Simulation summary

formula  symmetry  method  ΔEf [eV/atom]
Ti3Si4C7  No. 160  r2SCAN+D3(BJ)-ATM+SOC  -0.28